DFT results

film of BaTe$_{2}$ (112) on AgScSe$_{2}$ (10-10); r2SCAN+rVV10; interface separation energy: 0.90 J/m2; shortest interatomic distance across the interface: 2.84 Å; interface dipole: -1.74 eV
film of CuInSe$_{2}$ (101) on TiO$_{2}$ (110) [P4$_{2}$/mnm]; r2SCAN+rVV10; interface separation energy: 0.65 J/m2; shortest interatomic distance across the interface: 2.20 Å; interface dipole: 0.10 eV
film of TaS$_{3}$ (10-1) on CdCl$_{2}$ (0001); r2SCAN+rVV10 (remark: this method failed a lab check: work of separation); interface separation energy: 0.20 J/m2
film of Cu$_{2}$SiSe$_{3}$ (010) on Gd$_{2}$O$_{3}$ (110); r2SCAN+rVV10; interface separation energy: 1.57 J/m2; shortest interatomic distance across the interface: 1.65 Å; interface dipole: 3.01 eV
film of LaNbO$_{4}$ (22-1) on SrMoO$_{4}$ (112); r2SCAN+rVV10; interface separation energy: 1.86 J/m2; shortest interatomic distance across the interface: 2.51 Å; interface dipole: 0.19 eV
Ti (0001)/TiAl-ended antiperovskite-structured Ti$_{3}$AlC (001); r2SCAN+rVV10; work of interfacial separation per unit area: 3.43 J/m2; work of adhesion (capped at twice the metal surface energy): 3.43 J/m2; θ$_{c}$: 65 deg; equilibrium interfacial distance d$_{0}$: 2.07 Å
Fm-3m Rb2PtCl6(100) on P63mc CdSe(10-10); r2SCAN+rVV10; interface separation energy: 0.24 J/m2; shortest interatomic distance across the interface: 2.72 Å; interface dipole: -0.94 eV
P4/mmm TaRu(110) on Pnma PdGe(101); r2SCAN+rVV10; interface separation energy: 3.87 J/m2; shortest interatomic distance across the interface: 2.46 Å; contact potential difference V$_{CPD}$: -0.18 eV